monoclinic Ni2Ge2P (space group P21/m) / DFT (r2SCAN) / formation energy from the elements: -0.24 eV/atom
cubic ordered Mg1.5Zn0.5Pt (space group Fd-3m), spin-paired calculation / DFT (r2SCAN) / formation energy from the elements: -0.72 eV/atom